Simulation summary

solid Sn(C9H16NS2)2(C4H9)2 (C9H16NS2 has SMILES CCN(C(=S)[S-])C1CCCCC1, C4H9 has SMILES [CH2-]CCC), ordered representation of a disordered molecular crystal, in space group P-1, primitive cell containing 2 formula units by r2SCAN+rVV10//rev-vdW-DF2 (remark: the same calculation in rev-vdW-DF2 missed its lab check on differences between like compounds) => static-lattice sublimation energy 214.5 kJ mol⁻¹, estimated sublimation enthalpy ΔH_sub at 298 K (static ΔE_sub − 2RT) 209.5 kJ mol⁻¹
the sublimation 1/2 Ga2(C2H6NO)2(Me)4(s) → GaC4H12NO(g) (C2H6NO has SMILES CN(C)[O-]), molecular crystal, space group P21/c, 2 formula units per primitive cell by rev-vdW-DF2 (remark: this method missed its lab check on differences between like compounds; this functional's sublimation energies depend on the pseudopotentials) => static-lattice sublimation energy 126.2 kJ mol⁻¹, enthalpy of sublimation at 298 K 118.1 kJ mol⁻¹
sublimation Zn2(C6H12NS2)4(s) → Zn2(C6H12NS2)4(g) (C6H12NS2 has SMILES CCN(C(=S)[S-])C(C)C), molecular solid crystallizing in P21/c, primitive cell containing 2 formula units by r2SCAN-D4//rev-vdW-DF2 (remark: the same calculation in rev-vdW-DF2 missed its lab check on differences between like compounds) => static-lattice sublimation energy 225.9 kJ mol⁻¹, enthalpy of sublimation at 298 K 224.3 kJ mol⁻¹, D4 contribution to ΔE_sub (static) 140.6 kJ mol⁻¹
sublimation of solid CrO2F2 to gaseous CrO2F2, layered P21/c phase, primitive cell with Z = 4 by PBE0-D4//rev-vdW-DF2 (remark: the same calculation in rev-vdW-DF2 missed its lab check on differences between like compounds; the volume may be wrong, to judge by measurements; the crystal's bond lengths may be wrong, to judge by measurements) => static-lattice sublimation energy 36.3 kJ mol⁻¹, enthalpy of sublimation at 298 K 31.3 kJ mol⁻¹, D4 contribution to ΔE_sub (static) 46.5 kJ mol⁻¹
solid La(C5H5)3, molecules joined by long bonds, space group P21/c, 8 formula units per primitive cell, hypothetical packing copied from the Ho analogue by PBE0-D4//rev-vdW-DF2 (remark: the same calculation in rev-vdW-DF2 missed its lab check on differences between like compounds) => static-lattice sublimation energy 136.5 kJ mol⁻¹, estimated sublimation enthalpy ΔH_sub at 298 K (static ΔE_sub − 2RT) 131.5 kJ mol⁻¹, D4 contribution to ΔE_sub (static) 114.9 kJ mol⁻¹
Si2I6 as a crystalline solid, molecular crystal, SG Pnma, 4 f.u./primitive cell by PBE0-D4//rev-vdW-DF2 (remark: the same calculation in rev-vdW-DF2 missed its lab check on differences between like compounds) => static-lattice sublimation energy 133.5 kJ mol⁻¹, enthalpy of sublimation at 298 K 128.6 kJ mol⁻¹, D4 contribution to ΔE_sub (static) 141.6 kJ mol⁻¹
the sublimation 1/2 Ga2(hmds)2(C7H17N2)2H2(s) → GaC13H36N3Si2(g) (C7H17N2 has SMILES CN(C)CC(C)(C)C[NH-]), molecular crystal, space group P21/c, 2 formula units per primitive cell by r2SCAN-D4//rev-vdW-DF2 (remark: the same calculation in rev-vdW-DF2 missed its lab check on differences between like compounds) => static-lattice sublimation energy 148.2 kJ mol⁻¹, estimated sublimation enthalpy ΔH_sub at 298 K (static ΔE_sub − 2RT) 143.3 kJ mol⁻¹
sublimation Ga2(C7H13N2)2(Me)4(s) → Ga2(C7H13N2)2(Me)4(g) (C7H13N2 has SMILES CC(C)[N-]C1=NCCC1), molecular crystal, space group P21/c, Z = 2 in the primitive cell, hypothetical structure based on the Al analogue by rev-vdW-DF2 (remark: this method missed its lab check on differences between like compounds; this functional's sublimation energies depend on the pseudopotentials) => static-lattice sublimation energy 139.4 kJ mol⁻¹, enthalpy of sublimation at 298 K 133.8 kJ mol⁻¹, cohesive energy of the crystal relative to unrelaxed molecules 144.5 kJ mol⁻¹, monomer relaxation energy E(optimized) − E(crystal geometry) -5.1 kJ mol⁻¹
solid C9H18N3O6Sb (SMILES CN(C)C(=O)[O][Sb]([O]C(=O)N(C)C)[O]C(=O)N(C)C), molecular solid crystallizing in P21/c, primitive cell containing 4 formula units by PBE0-D4//rev-vdW-DF2 (remark: the same calculation in rev-vdW-DF2 missed its lab check on differences between like compounds) => static-lattice sublimation energy 135.4 kJ mol⁻¹, estimated sublimation enthalpy ΔH_sub at 298 K (static ΔE_sub − 2RT) 130.4 kJ mol⁻¹, D4 contribution to ΔE_sub (static) 132.6 kJ mol⁻¹
solid Al(C14H28NSi3)(Et)2 (C14H28NSi3 has SMILES C[Si](C)(C)[C-]([Si](C)(C)C)[Si](C)(C)c1ccccn1), molecular crystal, space group P-1, 2 formula units per primitive cell by r2SCAN-D4//rev-vdW-DF2 (remark: the same calculation in rev-vdW-DF2 missed its lab check on differences between like compounds) => static-lattice sublimation energy 123.8 kJ mol⁻¹, estimated sublimation enthalpy ΔH_sub at 298 K (static ΔE_sub − 2RT) 118.8 kJ mol⁻¹, D4 contribution to ΔE_sub (static) 83.1 kJ mol⁻¹
solid Tm(C2H12B2N)3(thf) (C2H12B2N has SMILES [BH3-][N+]([BH3-])(C)C), molecular solid crystallizing in P21/c, primitive cell containing 4 formula units by PBE0-D4//rev-vdW-DF2 (remark: the same calculation in rev-vdW-DF2 missed its lab check on differences between like compounds) => static-lattice sublimation energy 127.5 kJ mol⁻¹, estimated sublimation enthalpy ΔH_sub at 298 K (static ΔE_sub − 2RT) 122.6 kJ mol⁻¹, D4 contribution to ΔE_sub (static) 131.9 kJ mol⁻¹
solid Zr(C6H10NO)2(NEt2)2 (C6H10NO has SMILES CN=C(C)C=C(C)[O-]), molecular crystal, space group C2/c, 2 formula units per primitive cell by rev-vdW-DF2 (remark: this method missed its lab check on differences between like compounds; this functional's sublimation energies depend on the pseudopotentials) => static-lattice sublimation energy 134.1 kJ mol⁻¹, estimated sublimation enthalpy ΔH_sub at 298 K (static ΔE_sub − 2RT) 129.2 kJ mol⁻¹, cohesive energy of the crystal relative to unrelaxed molecules 139.8 kJ mol⁻¹, monomer relaxation energy E(optimized) − E(crystal geometry) -5.7 kJ mol⁻¹